DFT results

Q: What does LDA give for BiSb3S3Te3 in Cm?
A: The electron effective mass is 0.21 electron masses.

Q: What does r²SCAN give for a neutral Ru-on-Rh antisite in Ru$_3$Rh in P-6m2, hexagonal (supercell of 36 atoms, under ruthenium-rich conditions)?
A: The formation energy is -0.06 eV.

Q: What does PBE+D3(BJ) give for a neutral Ga vacancy in cubic gallium nitride (supercell of 32 atoms, under nitrogen-rich conditions) (remark: doubtful: it includes the strain energy of another functional's geometry)?
A: The formation energy is 6.69 eV.

Q: What does r²SCAN give for ordered Na$_2$Se$_{0.75}$S$_{0.25}$ in Pm-3m, cubic?
A: The hole mass (harmonic mean over directions) is 0.921 m_e.

Q: What does GGA-PBEsol give for neutral interstitial H in In$_3$GaAl$_2$N$_6$ in P3m1, trigonal (36-atom supercell, elemental reference states)?
A: The formation energy is 1.58 eV.

Task: estimate the LDA result for the (100) surface of Ni2AlBi in Pmn21 (3.9 Å film).
Answer: mean distance to the nearest neighbour 2.351 Å, distance between the film's outermost nuclei 3.485 Å and shortest distance between two atoms 2.286 Å

Task: estimate the GGA-PBE result for Au substituting for Ag in AgIn in P-6m2, hexagonal (site fraction 1/18).
Answer: density of states within about 0.4 eV of the Fermi level 0.340 states/eV per atom

Task: estimate the rVV10 result for MnFePBr in Pmm2, orthorhombic.
Answer: magnetic moment 0.96 μB per atom

Q: What does GGA-PBEsol give for P substituting for O in rutile GeO2 in P42/mnm (1 in 16)?
A: The lattice constant a is 4.557 Å, the lattice constant c is 2.939 Å, the mean distance from the doped site to its 3 nearest neighbours is 2.183 Å and the change in volume per atom is 7.856 %.

Task: estimate the HSE06@PBE result for a Cd$_2$ZnSeTe$_2$(11-20) slab in P3m1, trigonal (4.4 Å thick film).
Answer: calculated smallest direct gap 2.769 eV

Q: What does r2SCAN+rVV10 give for an IrCoGeSi(100) slab in P2$_1$, monoclinic (4.6 Å thick film) (remark: doubtful: it includes the strain energy of another functional's geometry)?
A: The surface energy is 1.60 J/m².

Task: estimate the GGA-PBE result for a diiron silicide(10-10) slab in P-3m1, trigonal (10.2 Å thick film).
Answer: density of states within about 0.2 eV of the Fermi level 0.694 states/eV per atom, spin polarisation near the Fermi level -0.94 % and largest spin moment on one atom 2.531 μB